Fe2CoAl2Ga2 [#69], -1.5% (001) biaxial strain
functional: r²SCAN
atomic volume: 13 Å^3/atom

C9H8BrNO2 [#2]
functional: r²SCANh
calculated Eg (direct): 2.863 eV

IrMn2Al3 [P4/mmm]
functional: PBEsol
D_calc: 8.339 g/cm3
mean NN distance: 2.538 Å
length of lattice vector a: 2.920 Å
c lattice constant: 8.948 Å
mean bond length between the Ir site and its 8 nearest neighbours: 2.577 Å

RuCo2NiAl2 [#156]
functional: LDA
average DOS within approximately ±0.2 eV of the Fermi level: 1.036 states/eV per atom
degree of spin polarisation around EF: 8.58 %
highest spin magnetic moment among all atomic sites: 0.351 Bohr magnetons